DFT results

| compound | symmetry | functional | result |
|---|---|---|---|
| hexagonal barium zirconium selenide | P6₃/mmc, hexagonal | r2SCAN+rVV10 | Bader partial charge averaged over Ba sites 1.55 e; Bader partial charge averaged over Zr sites 1.98 e; Bader partial charge averaged over Se sites -1.18 e |
| barium zinc tin selenide (Ba₂ZnSnSe₅) | Cmc2₁, orthorhombic | r2SCAN+rVV10 | Bader partial charge averaged over Ba sites 1.45 e; Bader partial charge averaged over Zn sites 0.78 e; Bader partial charge averaged over Sn sites 1.36 e; Bader partial charge averaged over Se sites -1.01 e |
| europium scandium arsenide (EuScAs) | I4/mmm, tetragonal | r²SCAN | Bader partial charge averaged over Eu sites 1.11 e; Bader partial charge averaged over Sc sites 0.94 e; Bader partial charge averaged over As sites -2.04 e |
| CeGdH2Br4 | P-6m2 | r2SCAN+rVV10 | Bader partial charge averaged over Ce sites 1.86 e; Bader partial charge averaged over Gd sites 1.94 e; Bader partial charge averaged over H sites -0.60 e; Bader partial charge averaged over Br sites -0.65 e |
| lanthanum nickel gold germanide (LaNiAuGe₂) | P4/nmm, tetragonal | r²SCAN | Bader partial charge averaged over La sites 1.57 e; Bader partial charge averaged over Ni sites -0.46 e; Bader partial charge averaged over Au sites -0.67 e; Bader partial charge averaged over Ge sites -0.22 e |
| Ag₂Zn₈Al₃ intermetallic | P2/m, monoclinic | r²SCAN | Bader partial charge averaged over Ag sites -0.50 e; Bader partial charge averaged over Zn sites -0.15 e; Bader partial charge averaged over Al sites 0.74 e |
| N₄H₁₆P₂O₇ | C2/c, monoclinic | r2SCAN+rVV10 | Bader partial charge averaged over N sites -1.25 e; Bader partial charge averaged over H sites 0.51 e; Bader partial charge averaged over P sites 3.86 e; Bader partial charge averaged over O sites -1.56 e |
| thallium zinc fluoride (Tl₄Zn₃F₁₀) | I4/mmm, tetragonal | r²SCAN | Bader partial charge averaged over Tl sites 0.88 e; Bader partial charge averaged over Zn sites 1.51 e; Bader partial charge averaged over F sites -0.80 e |
| copper tin germanide (Cu₆SnGe) | P6̄m2, hexagonal | r²SCAN | Bader partial charge averaged over Cu sites -0.02 e; Bader partial charge averaged over Sn sites 0.22 e; Bader partial charge averaged over Ge sites -0.13 e |
| delta-germanium(IV) sulfide | I4₁/acd, tetragonal | r2SCAN+rVV10 | Bader partial charge averaged over Ge sites 1.41 e; Bader partial charge averaged over S sites -0.71 e |
| NiCuSn₂ intermetallic | P2₁/m, monoclinic | r²SCAN | Bader partial charge averaged over Ni sites -0.45 e; Bader partial charge averaged over Cu sites -0.22 e; Bader partial charge averaged over Sn sites 0.34 e |
| Cs2CaPu3O12 | P-1 | r2SCAN+U | Bader partial charge averaged over Cs sites 0.93 e; Bader partial charge averaged over Ca sites 1.65 e; Bader partial charge averaged over Pu sites 2.77 e; Bader partial charge averaged over O sites -0.99 e |
| calcium iridium cadmium nitride (Ca₂IrCdN) | P4/mmm, tetragonal | r²SCAN | Bader partial charge averaged over Ca sites 1.37 e; Bader partial charge averaged over Ir sites -0.53 e; Bader partial charge averaged over Cd sites -0.85 e; Bader partial charge averaged over N sites -1.37 e |
| Ag3Bi3InSe8 | R-3m | r2SCAN+rVV10 | Bader partial charge averaged over Ag sites 0.41 e; Bader partial charge averaged over Bi sites 1.10 e; Bader partial charge averaged over In sites 1.22 e; Bader partial charge averaged over Se sites -0.72 e |
| Li2S | Pnma | r²SCAN | Bader partial charge averaged over Li sites 0.88 e; Bader partial charge averaged over S sites -1.76 e |
| LaCsGeI₆ | P312, trigonal | r2SCAN+rVV10 | Bader partial charge averaged over Cs sites 0.84 e; Bader partial charge averaged over La sites 1.88 e; Bader partial charge averaged over Ge sites 0.80 e; Bader partial charge averaged over I sites -0.59 e |